tetragonal GeO2 (100), slab thickness = 6.6 Å
functional: HSE06@PBE
valence band maximum below the vacuum level: 9.80 eV